Simulation summary

[DFT-r2SCAN] Rb3Ag3Bi2 (No. 187), with the lattice vectors of K3Ag3Bi2: calculated band-gap energy = 0.00 eV
[DFT-PBEsol] InGaAl2O6 (R3), -2% uniaxial strain along [0001]: E_strained − E_unstrained = 3.641 meV atom⁻¹, applied uniaxial stress (σ > 0 for tension) = -5.727 GPa
[DFT-PBE] SnSi5C6 (No. 156), under biaxial strain of -2.4% in the (0001) plane: hole effective mass mh* harmonically averaged over directions = 0.611 m_e, E_strained − E_unstrained = 21.87 meV atom⁻¹, average in-plane normal stress (+ tensile, − compressive) = -13.31 GPa
[DFT-PBE] Ga2NAs (No. 156): mean atomic volume = 17.4 Å³/atom
[PET-OMat-S (machine-learned potential)] PtCu2Al3 (No. 42), P = 3 GPa: mean atomic volume = 14.1 Å³/atom
[RPBE] CuTiSn (No. 186) (remark: doubtful): DOS within ~0.2 eV of EF = 0.538 states/eV per atom
[DFT-HSE06] Si3GeSn2 (No. 44): calculated band-gap energy = 0.74 eV
[LAK] ordered Cd1.5Mg0.5GeO3 (No. 99) (remark: doubtful): DOS within ~0.4 eV of EF = 0.058 states/eV per atom
[DFT-r2SCAN] LiMg2 (P-3m1): DOS within ~0.2 eV of EF = 0.412 states/eV per atom
[DFT-PBE] rhombohedral YOF (No. 166), under biaxial strain of -1.2% in the (0001) plane: hole effective mass mh* harmonically averaged over directions = 2.801 m_e
[MACE-MPA-0 (machine-learned potential)] BaMgBiCl (No. 129): mean atomic volume = 37.1 Å³/atom
[GW (G0W0 from PBE)] In2Si2O7 (C2/m), +2% biaxial strain in the (001) plane: calculated band-gap energy = 4.75 eV
[DFT-PBE] ordered Ge0.75Si0.25O2 (No. 10): crystallographic density Dx = 5.556 g/cm3, mean nearest-neighbour (NN) spacing = 1.854 Å, cell parameter a = 4.420 Å, cell length b = 2.852 Å, lattice constant c = 8.866 Å, β angle of the conventional unit cell = 90.40 °
[MACE-MPA-0 (machine-learned potential)] Ba2HfPbO6 (No. 123): elastic stiffness c44 = 66.85 GPa, Poisson's ratio νH in the Hill approximation = 0.266, speed of sound (longitudinal, polycrystalline) = 5.335 km s⁻¹, transverse sound velocity vt of the polycrystalline aggregate = 3.012 km s⁻¹, Debye temperature from elastic constants = 399.3 K
[PET-MAD-S 1.6 (machine-learned potential)] ordered Hf0.5Ti0.5O2 (No. 14), +2% [100] uniaxial strain, lateral dimensions fixed: E_strained − E_unstrained = 4.583 meV atom⁻¹, applied uniaxial stress (σ > 0 for tension) = 6.323 GPa
[DFT (LDA)] WZ AlAs: cell parameter a = 3.975 Å, lattice constant c = 6.538 Å, crystallographic density Dx = 3.782 g/cm3, mean nearest-neighbour (NN) spacing = 2.438 Å [experiment: AlAs (phase not stated): density = 3.76 g/cm³ (4 K)]
[PET-MAD-S 1.6 (machine-learned potential)] BaHF (F-43m) (remark: without LO-TO splitting): highest-frequency Γ mode without LO–TO splitting = 760 1/cm
[SCAN] HfNbIr2O8 (No. 12): DOS within ~0.4 eV of EF = 0.271 states/eV per atom
[DFT-PBEsol] PbO, two-dimensional crystal, with the lattice vectors of SnO: mean nearest-neighbour (NN) spacing = 2.273 Å, thickness between the outermost atoms = 2.525 Å, Pb-site bond length averaged over the 4 nearest neighbours = 2.273 Å
[PET-OMat-S (machine-learned potential)] PtCo3Ge2Si2 (No. 6), uniaxial [001] strain of +2%: mean atomic volume = 13.5 Å³/atom
[rev-vdW-DF2] WSbI (P-6m2): DOS at the Fermi level = 0.916 states/eV per atom
[GFN1-xTB (tight binding)] ordered InP0.4As0.6 (No. 160): lowest q = 0 optical phonon frequency ν_opt (minus sign if imaginary) = 17.67 1/cm
[DFT-PBEsol] Ba2NbZrO6 (P4/mmm), -4.5% biaxial strain in the (100) plane, other dimensions held: mean nearest-neighbour (NN) spacing = 2.144 Å, shortest Zr–neighbor distance in the first coordination shell = 1.974 Å, longest center-to-vertex distance in the Zr coordination polyhedron = 2.067 Å
[vdW-DF] β-brass (CuZn) (Pm-3m): DOS within ~0.2 eV of EF = 0.253 states/eV per atom, Fermi-surface average of vF = 13.07 10⁵ m/s
[GW (G0W0 from PBE)] ordered In0.5Ga0.5P0.5As0.5 (No. 156): calculated direct band gap = 0.814 eV
[DFT (LDA)] ordered In0.5Al0.5P0.25Sb0.75 (No. 160): mean atomic volume = 28.8 Å³/atom
[DFT-r2SCAN] Nb3Co3SnGeSi2 (No. 6), uniaxial [100] strain of +2%: cell parameter a = 6.284 Å, crystallographic density Dx = 7.500 g/cm3, mean nearest-neighbour (NN) spacing = 2.382 Å
[PBE+U] AgCrS2 (No. 160), +2% [0001] uniaxial strain, lateral dimensions fixed: net spin moment = 0.75 μB/atom
[PBE+U] Lu3Sb3V2O14 (No. 5): E_form = -2.73 eV/atom
[DFT-PBEsol] ordered Ge0.25Si0.75O2 (No. 71): longest center-to-vertex distance in the Si coordination polyhedron = 1.867 Å
[DFT-PBEsol] Mo3Ni (No. 221): mean atomic volume = 14.0 Å³/atom
[PET-OMAD-S (machine-learned potential)] HfO2 (No. 12), under biaxial strain of -0.8% in the (100) plane: E_strained − E_unstrained = 1.522 meV atom⁻¹, average in-plane normal stress (+ tensile, − compressive) = -2.157 GPa